First-principles data

formula & space group & case & method & result & measured \\
\hline
Sc4AsS2 & Cmcm & - & r2SCAN+rVV10 & energy of formation -1.7 eV per atom & - \\
cubic OsV & Pm-3m, No. 221 & (110) slab & DFT-r2SCAN & adsorption energy of whole CH4 in r2SCAN -0.17 eV & - \\
hexagonal FeGe & P6/mmm & - & DFT-r2SCAN & density 7.29 g/cm³; cohesive energy 4.26 eV/atom; states at Fermi level 0.631 per eV per atom & - \\
Bi7InGe6O24 & R3 & - & r2SCANh & net moment 0.0 μB per atom & - \\
tetragonal ZnHgCa2Se4 & I-42m, No. 121 & - & DFT-HSE06 & calculated least direct gap 2.11 eV & - \\
monoclinic BiTe2 & C2/m, No. 12 & - & r2SCAN+rVV10 & energy of formation -0.2 eV per atom & - \\
tetragonal MgLaGeSi & I4_1/amd, No. 141 & point defect B_i & DFT-r2SCAN & volume that one added B atom takes up 21.8 Å³; change of the cell's net moment with one B atom added 0.00 μB & - \\
Cd(HF2)2 & Fddd & - & r2SCAN+rVV10 & calculated band gap 5.7 eV & - \\
Hf2O & Pnnm & (011) surface & DFT-r2SCAN & surface energy 1.9 J/m² & - \\
L12 InPt3 & Pm-3m, No. 221 & - & r2SCAN+rVV10 & density 18.19 g/cm³; energy above competing phases -40 meV/atom; cohesive energy 5.69 eV/atom; states at Fermi level 0.76 per eV per atom & density = 18.33 g/cm³ (yixunite, given as specific gravity) \\
orthorhombic In3Te & Imma, No. 74 & - & r2SCAN+rVV10 & net moment 0.0 μB per atom & - \\
Ag2ZnSiO4 & Pc & - & DFT-HSE06 & calculated least direct gap 2.34 eV; calculated band gap with spin-orbit coupling 2.18 eV & - \\
cubic Sn8Ga7Pt8Mn & F-43m, No. 216 & - & DFT-r2SCAN & bulk modulus 115 GPa & - \\
monoclinic Zn2MgTe3 & Cc, No. 9 & point defect Ti_Zn & the study of a defect in HSE06 (with r2SCAN+rVV10's lattice and size correction) & defect's donor level by HSE06, below the conduction-band bottom 1.71 eV; defect's deepest level by HSE06, from the nearer band edge 0.87 eV & - \\
Tl2MgSe2 & R-3m & element: Se & r2SCAN+rVV10 & energy of a vacancy of Se in a face 3.18 eV & - \\
rhombohedral Ga7Li3 & R-3m, No. 166 & - & r2SCAN+rVV10 & net moment 0.0 μB per atom & - \\